Calculated properties

compound, space group, functional, result
LaMgSn, I4/mmm, PBEsol, resistivity of a square wire of width 8 nm at 300 K 83.2 μΩ-cm
Na3NbO4, Pmn21, r2SCAN, "max. k_t² 25.8 %; largest d_33 over all crystal orientations 50.0 pC/N; maximum longitudinal piezoelectric stress coefficient 0.83 C/m²; maximum effective transverse piezoelectric coefficient e31,f 1.04 C/m²; piezoelectric voltage coefficient g_33 along the direction of its maximum 505.9 mV m/N; maximum piezoelectric energy-harvesting FOM (e31,f)²/(ε_0ε_r) 17.0 GPa"